DFT results

monoclinic PdPtGeSi (Pm) by PBEsol (remark: doubtful: it includes the strain energy of another functional's geometry) -> ΔE_mix vs. Pmc21 Pt2GeSi and Pmc21 Pd2GeSi -10.62 meV/atom